Computed values

compound & symmetry & system & theory & remark & result & expt. \\
\hline
InNbO4 & P2/c & As dopant on a Nb site, 1 out of 4 & PET-OMat-S (machine-learned potential) & - & ΔE_sub 5.32 eV & - \\
Ag4Cu (101) surface & P4/mmm & d_slab = 8.4 Å & DFT-LDA & - & mean density of states in a window of roughly ±0.2 eV centred on E_F 0.332 states/eV per atom & - \\
SrCaZn2O4 & Pmn21 & - & rigid-ion Morse (force field) & - & isotropic shear modulus μ (Hill approximation) 46.13 GPa; isotropic Young's modulus in the Voigt–Reuss–Hill (VRH) scheme 118.3 GPa; highest zone-center phonon frequency of the computed cell 748.0 1/cm; mixing enthalpy with respect to Pnma SrZnO2 and Pnma CaZnO2 17.16 meV per atom; Poisson's ratio from the Hill-averaged bulk and shear moduli 0.282; isotropic aggregate V_P 5.436 km s⁻¹ & - \\
CaNbB4 & P6/mmm & - & DFT (PBEsol) & without LO-TO splitting & highest phonon wavenumber at q = 0 (without LO–TO splitting) 796 1/cm & - \\
HfVGa & - & (100) film, about 9 Å thick (on the ordered crystal's own axes) & r2SCAN meta-GGA & - & work function φ 3.97 eV & - \\
CdZn5O6 & C222 & - & HSE06 hybrid DFT & - & calculated max. energy gap near E_F 2.039 eV; calculated E_gap (HOMO-LUMO) 2.039 eV & - \\
HfTiS2Se2 & Pm & sheet, 2 layers & r2SCAN meta-GGA & - & ionization energy 5.79 eV & - \\
V2NiAu & P4/mmm & neutral Au vacancy, calculated in a cell of 32 atoms & vdW-DF2 & - & mean density of states in a window of roughly ±0.4 eV centred on E_F 1.109 states/eV per atom & - \\
WO3 & Pm-3m & Re dopant on a W site, dopant: Re, 25% & DFT (PBEsol) & - & calculated max. energy gap near E_F 0.371 eV; calculated E_gap (HOMO-LUMO) 0.000 eV & undoped WO3 (monoclinic, P21/c): band gap 2.8 eV \\
YLuO3 (11-20) surface & R3c & d_slab = 5.7 Å & WC & - & ionization energy 5.40 eV & - \\
Ni2Si & Pmmn & - & r2SCAN meta-GGA & - & mean density of states in a window of roughly ±0.4 eV centred on E_F 0.413 states/eV per atom & - \\
Zr2TiSnTe8 & P2/m & two-dimensional crystal, layer number N = 1 & HISS & - & calculated bandgap 0.00 eV & - \\